DFT results

Q: What does DFT (LDA) give for TiRhAl2 in P-6m2?
A: The density of states within about 0.2 eV of the Fermi level is 0.809 states/eV per atom, the mean Fermi velocity is 3.351 10⁵ m/s, the shear modulus (Hill average) is 75.97 GPa, the Young's modulus (Hill average) is 194.1 GPa, the elastic constant C11 is 210.9 GPa and the elastic constant C12 is 86.40 GPa.